Calculated properties

We ran ωB97X-D3(BJ) on the reactant complex of the gas-phase protolysis W((CH3)3CN)2(N(CH3)2)2 + N2H4 → W((CH3)3CN)2(N(CH3)2)(NH2NH) + HN(CH3)2 (singlet) and found that its distance between the H and N atoms that become bonded in the reaction is 2.56 Å and its H-N MBO (bond formed on reaction) is 0.00.
We ran ωB97X-D3(BJ) on the gas-phase reaction of RhCl3 with (CH3)3CNH2 to form Rh((CH3)3CNH)Cl2 by proton transfer and HCl elimination and found that its length of the reacting H–N bond in the second reactant is 1.02 Å and its H–N Mayer bond order in the second reactant (reacting bond) is 0.99.
When the transition state of the gas-phase addition Nb((CH3)3CN)(N(CH3)2)3 + N2H4 → Nb((CH3)3CNH)(N(CH3)2)3(NH2NH) (singlet path) is calculated with ωB97X-D3(BJ), the interatomic distance R(H-N) of the cleaving bond is 1.38 Å, the MBO of the breaking H–N bond is 0.38, the bond-forming Nb···N distance is 2.32 Å, the Mayer bond order of the developing niobium–nitrogen bond is 0.62, the bond-forming H···N distance is 1.23 Å and the Mayer bond order of the developing hydrogen–nitrogen bond is 0.45.
When the product complex of the gas-phase protolysis Sb(N(CH3)2)3 + CH3OH → Sb(N(CH3)2)2(CH3O) + HN(CH3)2 (singlet) is calculated with ωB97X-D3(BJ), the distance between the H and N atoms that become bonded in the reaction is 1.01 Å and the H-N MBO (bond formed on reaction) is 0.96.
We ran ωB97X-D3(BJ) on the gas-phase protolysis Ni(acac)2 + (CH3)3CNH2 → Ni((CH3)3CNH)(acac) + Hacac (Hacac: acetylacetone (enol), acac: acetylacetonate) and found that its length of the reacting H–N bond in the second reactant is 1.02 Å and its H–N Mayer bond order in the second reactant (reacting bond) is 0.99.